First-principles data

| Crystal | Symmetry | Theory | Average distance from the I site to its 4 nearest neighbors [Å] |
|---|---|---|---|
| monoclinic AlSbP2I2 | P2/m | PBEsol | 3.094 |